the product complex of the gas-phase abstraction Cu(iPr-amd) + O → Cu(CH3CH(CH3)NC(CH2)NCH(CH3)CH3) + OH (triplet; iPr-amd: N,N'-diisopropylacetamidinate) was studied in ωB97X-D3(BJ), where its carbon–hydrogen distance for the bond that the reaction cleaves equals 5.99 Å, its Mayer bond order (MBO) of the C–H bond cleaved during the reaction equals 0.00, its separation of the oxygen and hydrogen atoms between which the reaction forms a bond equals 0.96 Å and its Mayer bond order for the oxygen–hydrogen bond established in the course of the reaction equals 0.95. the gas-phase oxidative addition Ru(cymene) + CH4 → RuH(cymene)(CH3) (cymene: p-cymene) was studied in ωB97X-D3(BJ), where its C–H bond length (reacting bond, second reactant) equals 1.10 Å, its MBO of the reacting C–H bond in reactant 2 equals 1.00 and its Hirshfeld charge on C in the second reactant equals -0.17 e. the transition state of the gas-phase abstraction Ru(PhEt)(chd) + F → Ru(cyclo[C(CH2CH2)CHCHCHCHCH])(chd) + HF (doublet path; PhEt: ethylbenzene, chd: 1,3-cyclohexadiene) was studied in ωB97X-D3(BJ), where its breaking C–H bond length equals 1.45 Å, its Mayer bond index of the breaking C···H bond equals 0.49, its forming F–H bond length equals 1.14 Å and its Mayer bond index for the forming F-H bond equals 0.48.